When Ti3Fe (Cmcm) is calculated with r2SCAN with spin–orbit coupling, the magnetic anisotropy constant K is 0.0011 MJ/m³ and the MAE is 0.0004 meV per magnetic atom.